DFT results

formula, space group, system, method, remark, formation energy [eV/atom], experiment
ordered Mg0.2Zn0.8S, "Imm2, orthorhombic", -, PET-OMat-S (machine-learned potential), -, -0.93, -
Sb2NbAsO10, "Amm2, orthorhombic", -, MACE-MPA-0 (machine-learned potential), -, -1.61, -
ordered Cd0.5Zn0.5S, "R3m, rhombohedral", -, MACE-MPA-0 (machine-learned potential), -, -0.70, -
ScAlN2, C2/m, -, PET-OMAD-S (machine-learned potential), -, -1.63, -
ordered Ga0.5Al0.5P, "Pmn21, orthorhombic", -, DFT (PBEsol), -, -0.49, -
Au2CuSn3, "P-3m1, trigonal", -, DFT (PBEsol), -, -0.18, -
Ca2Mg4AsN3, "Cm, monoclinic", -, PET-MAD-S 1.6 (machine-learned potential), -, -0.89, -
ordered Ga0.5Al0.5Sb, "Cm, monoclinic", -, PBE+D3(BJ), doubtful: it includes the strain energy of another functional's geometry, -0.09, -
MoSeTe, "Pm, monoclinic", "isolated sheet, number of layers: 1", optB88-vdW, doubtful: it includes the strain energy of another functional's geometry, -0.27, -
Zn3P2, "Ia-3, cubic", -, r2SCAN meta-GGA, -, -0.24, "Zn3P2 (tetragonal, P42/nmc): formation enthalpy -159 kJ/mol (298 K)"
Hf2Zr2C3, R3m, -, DFT (PBE), doubtful: it includes the strain energy of another functional's geometry, -0.85, -
Y4As2S3, "P-6m2, hexagonal", -, DFT (PBE), -, -1.65, -
Sc3In2N5, I4/mmm, -, PET-MAD-S 1.6 (machine-learned potential), -, -1.29, -
ordered PbZr0.5Ti0.5O3, "P4mm, tetragonal", -, MACE-MPA-0 (machine-learned potential), -, -2.53, -
Ge2HfSiN4O2, "P1, triclinic", -, MACE-MPA-0+D3(BJ) (machine-learned potential), -, -1.28, -
Cs2SnI6, Fm-3m, -, DFT (PBEsol), doubtful: it includes the strain energy of another functional's geometry, -1.11, -